Simulation summary

At the r2SCAN meta-GGA level, bazirite (BaZrSi3O9) shows a largest principal value of the lattice thermal conductivity tensor at 300 K calculated with the r²SCAN functional of 3.42 W/m-K.